Calculated properties

Sc₄S (scandium sulfide) (R3̄m) / r²SCAN / atomic volume 23 Å³/atom
La₂Sc₂BiSb (lanthanum scandium bismuth antimonide) (I4mm) / AM05 / atomic volume 29 Å³/atom
In2Sb3GaTe9 (Cm) / r2SCAN+D3(BJ) / atomic volume 32 Å³/atom
ordered MoSe₁.₈Te₀.₂ (Cm) / MACE-MPA-0+D3(BJ) (machine-learned potential) / atomic volume 21 Å³/atom
BaMnWO6 (P312) / PBEsol / atomic volume 14 Å³/atom
intermetallic Zr₃Fe₂Cu (P4/mmm) / N12 / atomic volume 16 Å³/atom
Sc₂As (scandium arsenide) (P4/nmm) / TPSS / atomic volume 20 Å³/atom
Li3Ag6Au2 (C2/m) / PBEsol / atomic volume 16 Å³/atom